Computed values

Sr$_{2}$CaHg$_{3}$ (space group P$\bar{3}$m1, no. 164)
functional: MACE-MPA-0 (machine-learned potential)
shear modulus (Hill average): 16.01 GPa
Young's modulus (Hill average): 40.33 GPa
highest zone-centre vibration of the computed cell: 124.0 cm⁻¹
energy of mixing from SrHg and CaHg in the Pm-3m structure: 10.54 meV/atom
Poisson's ratio (Hill average): 0.260
longitudinal speed of sound in a polycrystal: 2.607 km/s

Sn3PbS4 (space group Pm-3m)
functional: DFT (LDA)
shear modulus (Hill average): 34.38 GPa
Young's modulus (Hill average): 88.21 GPa
elastic constant C11: 167.0 GPa
elastic constant C12: 18.14 GPa
elastic constant C44: 19.29 GPa
Poisson's ratio (Hill average): 0.283

MgCdHgTe$_{3}$ (space group C222, no. 21)
functional: PET-MAD-S 1.6+D3(BJ) (machine-learned potential)
shear modulus (Hill average): 11.19 GPa
Young's modulus (Hill average): 30.70 GPa
highest zone-centre vibration of the computed cell: 267.2 cm⁻¹
energy of mixing from MgHg2Te3 and MgCd2Te3 in the I-4m2 structure: -0.022 meV/atom
Poisson's ratio (Hill average): 0.371
longitudinal speed of sound in a polycrystal: 3.060 km/s

Mg$_{2}$Ga$_{3}$AlO$_{8}$ (space group Cm, no. 8)
functional: SevenNet-0 (machine-learned potential)
shear modulus (Hill average): 75.11 GPa
Young's modulus (Hill average): 195.4 GPa

AlGaPAs (space group Pm, no. 6)
functional: GFN1-xTB (tight binding)
shear modulus (Hill average): 33.51 GPa
Young's modulus (Hill average): 85.64 GPa
energy of mixing from Al2PAs and Ga2PAs in the Pmn21 structure: -38.61 meV/atom
Poisson's ratio (Hill average): 0.278
Vickers hardness (empirical estimate): 5.060 GPa
longitudinal speed of sound in a polycrystal: 5.365 km/s

In$_{2}$Ga$_{3}$AlP$_{6}$ (space group C2, no. 5)
functional: GFN1-xTB (tight binding)
shear modulus (Hill average): 34.60 GPa
Young's modulus (Hill average): 89.47 GPa
highest zone-centre vibration of the computed cell: 381.4 cm⁻¹
Poisson's ratio (Hill average): 0.293
Vickers hardness (empirical estimate): 5.225 GPa
longitudinal speed of sound in a polycrystal: 5.513 km/s

AuCuSnBi (space group P3m1, no. 156)
functional: PET-OMat-S (machine-learned potential)
shear modulus (Hill average): 15.51 GPa
Young's modulus (Hill average): 43.31 GPa
elastic constant C11: 87.02 GPa
elastic constant C12: 64.34 GPa
elastic constant C13: 54.11 GPa
elastic constant C33: 107.5 GPa

Al$_{4}$BP$_{5}$ (space group Cm, no. 8)
functional: SevenNet-0 (machine-learned potential)
shear modulus (Hill average): 37.11 GPa
Young's modulus (Hill average): 98.85 GPa
highest zone-centre vibration of the computed cell: 572.6 cm⁻¹
Poisson's ratio (Hill average): 0.332
Vickers hardness (empirical estimate): 5.603 GPa
longitudinal speed of sound in a polycrystal: 7.815 km/s

Zn3CdS4 (space group P-43m)
functional: PET-OMat-S (machine-learned potential)
shear modulus (Hill average): 29.14 GPa
Young's modulus (Hill average): 75.96 GPa
energy of mixing from CdS and ZnS in the F-43m structure: 15.80 meV/atom
Poisson's ratio (Hill average): 0.303
longitudinal speed of sound in a polycrystal: 4.957 km/s
transverse speed of sound in a polycrystal: 2.635 km/s

La$_{8}$Sn$_{5}$Pb (space group I$\bar{4}$, no. 82)
functional: MACE-MPA-0 (machine-learned potential)
shear modulus (Hill average): 23.34 GPa
Young's modulus (Hill average): 57.80 GPa
highest zone-centre vibration of the computed cell: 109.6 cm⁻¹
energy of mixing from La4Pb3 and La4Sn3 in the I-43d structure: 0.029 meV/atom
Poisson's ratio (Hill average): 0.238
longitudinal speed of sound in a polycrystal: 3.178 km/s

AgTeSe$_{2}$ (space group I4/mmm, no. 139)
functional: revPBE+D3(BJ)
shear modulus (Hill average): 29.43 GPa
Young's modulus (Hill average): 78.21 GPa
highest zone-centre vibration of the computed cell: 171.2 cm⁻¹
Poisson's ratio (Hill average): 0.329
longitudinal speed of sound in a polycrystal: 3.990 km/s
transverse speed of sound in a polycrystal: 2.015 km/s

In2SeS (space group P-3m1)
functional: MACE-MPA-0+D3(BJ) (machine-learned potential)
shear modulus (Hill average): 16.51 GPa
Young's modulus (Hill average): 42.48 GPa
elastic constant C11: 73.65 GPa
elastic constant C12: 27.66 GPa
elastic constant C13: 12.64 GPa
elastic constant C33: 52.83 GPa